Within LAK on r2SCAN geometries, an O atom (bonded to 1 Ga and 3 Zn; 3.65 Å from the defect) at an O vacancy (charge 0; the missing O was bonded to 2 Ga and 1 Zn; nearest metals Ga at 1.5 Å, Ga at 1.6 Å, Zn at 1.9 Å, Ga at 3.5 Å and Zn at 3.5 Å) in amorphous 1:3:2 indium-gallium-zinc oxide (remark: such values missed their lab check; a learned potential made the glass) is found to have a C_Q(¹⁷O) of 3.86 MHz.
An O atom (bonded to 3 In and 1 Zn at 1.98 to 2.27 Å) in a-InZnO (In:Zn = 2:1) (pristine structure from quench run 6) was studied in HSE06 on r2SCAN geometries (remark: such values missed their lab check; a learned potential made the glass), where its C_Q(¹⁷O) equals -3.21 MHz.
An O atom (bonded to 1 Ga and 2 Zn; 3.14 Å from the defect) at an O vacancy holding one H (charge +1; as H on metal; the missing O was bonded to 1 Ga and 3 Zn; nearest metals Zn at 1.6 Å, Ga at 2.3 Å, Zn at 2.5 Å, Ga at 3.0 Å and Zn at 3.2 Å) in amorphous In-Ga-Zn oxide (In:Ga:Zn = 1:3:6) was studied in HSE06 on r2SCAN geometries (remark: such values missed their lab check; a learned potential made the glass), where its C_Q(¹⁷O) equals -5.30 MHz.
Within LAK on r2SCAN geometries, an O atom (bonded to 3 In; 2.82 Å from the defect) at two interstitial H from a split H2 (charge 0; as one H on metal and a hydroxyl; the metals nearest to either H are In at 1.8 Å, Zn at 2.3 Å, In at 2.6 Å, In at 2.8 Å and In at 3.2 Å) in a-InZnO (In:Zn = 5:1) (remark: such values missed their lab check; a learned potential made the glass) is found to have a C_Q(¹⁷O) of 4.38 MHz.
Within r2SCAN, an O atom (bonded to 3 In and 1 Ga; to 2 In and 1 Ga without the defect; 2.75 Å from the defect) at interstitial H (charge -1; as H on metal; nearest metals Ga at 1.7 Å, In at 1.9 Å, Ga at 3.0 Å, Ga at 3.3 Å and In at 3.3 Å) in a-InGaO (In:Ga = 1:2) (remark: such values missed their lab check; a learned potential made the glass; usually not the lowest form at this charge; the sign means little, as η is near 1) is found to have a C_Q(¹⁷O) of 5.05 MHz and an asymmetry ηQ of the quadrupole coupling tensor of 0.95.
An O atom (bonded to 1 Ga and 3 Zn; 3.40 Å from the defect) at an O vacancy (charge +2; the missing O was bonded to 1 Ga and 3 Zn; nearest metals Zn at 2.1 Å, Ga at 2.3 Å, Zn at 2.5 Å, Zn at 2.7 Å and Zn at 2.9 Å) in a-GaZnO (Ga:Zn = 1:2) was studied in LAK on r2SCAN geometries (remark: such values missed their lab check; a learned potential made the glass; includes a lasting rearrangement of the glass), where its C_Q(¹⁷O) equals -2.10 MHz.
Within r2SCAN, an O atom (bonded to 3 Ga; 2.74 Å from the defect) at an O vacancy holding one H (charge +1; as H on metal; the missing O was bonded to 3 Ga; nearest metals Ga at 1.9 Å, Ga at 1.9 Å, Ga at 2.2 Å, Ga at 3.2 Å and Ga at 3.4 Å) in amorphous Ga2O3 (a-Ga2O3) (remark: such values missed their lab check; a learned potential made the glass) is found to have a C_Q(¹⁷O) of 5.12 MHz and an asymmetry ηQ of the quadrupole coupling tensor of 0.62.
Within LAK on r2SCAN geometries, an O atom (bonded to 2 Ga and 1 Zn; 2.58 Å from the defect) at an O vacancy with one H 2.8 Å away (charge -1; as H on metal; the missing O was bonded to 2 Ga and 1 Zn; the metals nearest to the vacant site are Ga at 1.5 Å, Ga at 1.5 Å, Zn at 2.6 Å, Ga at 3.5 Å and Zn at 3.5 Å) in a-GaZnO (Ga:Zn = 2:1) (remark: such values missed their lab check; a learned potential made the glass; metals trap two of the electrons) is found to have a C_Q(¹⁷O) of 5.20 MHz.